Simulation summary

Q: What does vdW-DF-cx give for Mo₂WB₂ (space group P4/mbm)?
A: The N(E) within ~0.2 eV of E_F is 0.476 states/eV per atom.

Task: estimate the DFT-r2SCAN result for Ba2Sr2Ti2Te7Se (space group P1) (at 2 GPa).
Answer: volume 34.2 A^3/atom

In the lab, unstrained BP (F-43m) shows a band gap of 2.0 eV (298 K).
Task: estimate the GLLB-SC result for zinc-blende BP (space group F-43m) (-2.4% uniaxial strain along [001]).
Answer: theoretical E_g 1.20 eV

Task: estimate the PET-OMat-S (machine-learned potential) result for VAg (space group P4/nmm).
Answer: lowest ω_opt(Γ) (< 0 if imaginary) -80.53 cm-1

Task: estimate the DFT-r2SCAN result for SrCaCdTeO₆ (space group Cm).
Answer: harmonic average of the effective mass of holes over crystal directions 1.412 m_e

Q: What does r2SCAN-L give for Ti₃Mo₂ (space group R3̄m)?
A: The formation energy per atom is -0.11 eV per atom.

Q: What does MACE-MPA-0 (machine-learned potential) give for IrAlS (space group Pmn2₁)?
A: The formation energy per atom is -0.46 eV per atom.

Task: estimate the DFT-PBEsol result for MgYZnGe2 (space group P3m1).
Answer: C33 101.3 GPa, C44 30.79 GPa, ħω_p (directional average) 4.806 eV, unscreened plasma energy in the basal plane 4.751 eV, Drude ħω_p (c-axis component) 4.913 eV and directionally averaged resistivity–mean free path product 15.03 10⁻¹⁶ Ω m²